{"compound": "MoO3-II", "space_group": "P21/m, No. 11", "system": "+0.5% uniaxial strain along [010]", "method": "rev-vdW-DF2", "energy relative to the unstrained cell [meV/atom]": 0.205, "uniaxial stress, positive in tension [GPa]": 1.130}
{"compound": "Sn2Cu3Ni2Co", "space_group": "Pm, No. 6", "system": "+3% uniaxial strain along [100], other dimensions held", "method": "MACE-MPA-0 (machine-learned potential)", "energy relative to the unstrained cell [meV/atom]": 7.048, "uniaxial stress, positive in tension [GPa]": 5.303}
{"compound": "PtSn2S3Se3", "space_group": "Cm, No. 8", "system": "+1.6% biaxial strain in the (001) plane", "method": "optB88-vdW", "energy relative to the unstrained cell [meV/atom]": 4.689, "mean in-plane stress, positive in tension [GPa]": 1.944}
{"compound": "SnTiMg2O6", "space_group": "R3, No. 146", "system": "-3.6% biaxial strain in the (10-10) plane", "method": "rigid-ion Morse (force field)", "energy relative to the unstrained cell [meV/atom]": 27.10, "mean in-plane stress, positive in tension [GPa]": -11.40}